Computed values

GGA-PBEsol predicts that CdZn<sub>4</sub>S<sub>3</sub>Te<sub>2</sub> (R3m, #160) has a volume of 23.7 Å^3/atom. LAK predicts that Ga<sub>3</sub>PSb<sub>2</sub> (P3m1, #156) (applied [0001]–[11-20] shear of +1.5%) has a theoretical band gap E<sub>g</sub> of 0.00 eV. GGA-PBEsol predicts that NiAuIn<sub>2</sub> (P-3m1, #164) has a bulk modulus of 102 GPa. GGA-PBEsol gives TaTiGe2Si2 (Amm2) an aggregate compressional wave velocity V<sub>P</sub> of 6.038 km/s, a polycrystalline shear wave velocity of 3.562 km/s and a Debye temperature from elastic wave velocities of 476.6 K. HSEsol predicts that CaCuPtSi2 (I-4m2) (+2.4% biaxial strain in the (001) plane) has a lowest optical phonon frequency at Γ (imaginary shown as negative) of 73.01 cm⁻¹. SOGGA11-X predicts that wurtzite MgSe has a theoretical minimum direct energy gap of 5.530 eV. Experiment gives MgSe (zinc blende, F-43m) a band gap of 4.05 eV (300 K). GGA-PBEsol predicts that K<sub>4</sub>Se<sub>3</sub>S (P3m1, #156) (remark: doubtful) has a static ε<sub>r</sub> of 7.2. PET-OMAD-S (machine-learned potential) gives LaAlPAs (P-4m2, #115) (remark: without LO-TO splitting) a top zone-centre optical mode of 375 cm⁻¹. r²SCAN predicts that NbMo (C2/m) has a volume of 16.7 Å^3/atom. r²SCAN gives RbLi2YCl6 (#148) (+3.6% [0001]/[1-100] shear strain) an E<sub>strained</sub> − E<sub>unstrained</sub> of 0.654 meV per atom and a shearing stress (τ) of 0.199 GPa. GGA-PBEsol gives BaZrO<sub>3</sub> (I4/mcm, #140) (under biaxial strain of -1.5% in the (001) plane) a static ε<sub>r</sub> of 45.4. When unstrained BaZrO3 (perovskite, Pm-3m) is measured, the static permittivity is 43 (298 K). MACE-MPA-0+D3(BJ) (machine-learned potential) predicts that AsSCl (P2<sub>1</sub>/m, #11) has an E<sub>form</sub> of -0.51 eV/atom. PBEsol+SOC predicts that MnCo<sub>2</sub>Sn (Fm-3m, #225) (applied [110]–[001] shear of +1.12%) has a density of states N(E) averaged over approximately E<sub>F</sub> ± 0.2 eV of 0.334 states/eV per atom, a largest local magnetic moment (spin contribution) of 3.166 Bohr magnetons and a maximum on-site orbital magnetic moment (absolute value) of 0.035 Bohr magnetons. As measured, unstrained MnCo2Sn (L2_1, Fm-3m) has an ordered moment of 3.6 μB (for Mn). HSE12 predicts that PtAu<sub>2</sub> (P-3m1, #164) has a volume of 16.6 Å^3/atom. GGA-PBEsol gives Ag<sub>3</sub>Cu (Pmm2, #25) a volume of 15.5 Å^3/atom. r²SCAN gives zinc blende ZnS (F-43m, #216) a lattice constant a of 5.387 Å, a density of 4.141 g/cc, an average nearest-neighbor distance of 2.333 Å, a shortest S–neighbor distance in the first coordination shell of 2.333 Å and a maximum distance from S to its first-shell neighbors of 2.333 Å. In experiments on it, a = 5.409 Å (zincblende, pure end member of linear composition fit) and the density is 4.09 g/cm³ (α, cubic, 293 K).